DFT results

surface step Si₂H₆* + Cl* → SiH₃SiH₂* + HCl* on the Si-terminated CoSi₂(111) surface carrying 9.0 preadsorbed Cl per nm², slab area 1.12 × 10⁻¹⁴ cm² per cell; harmonic transition-state theory on RPBE//rev-vdW-DF2 (remark: the surface itself rearranges; the layer rearranges into a higher form than its reference, and a lower one may exist; the barrier may be too high, as the path starts above the reactants' lowest state; may include a further rebuilding of the surface); base-10 logarithm of the per-site forward rate constant in s⁻¹ at 200 °C and unit coverages: -25.5; base-10 logarithm of the per-site forward rate constant in s⁻¹ at 300 °C and unit coverages: -19.1; base-10 logarithm of the per-site forward rate constant in s⁻¹ at 400 °C and unit coverages: -14.6